Y2GeSiO7 (Cm), neutral Si vacancy, 55-atom cell, from the pure elements; PBEsol; formation energy E_f: 16.02 eV
W3S5Te, neutral W vacancy (next to 6 S) in a sheet, 27-atom cell, from the pure elements; PBE (remark: doubtful); formation energy E_f: 6.37 eV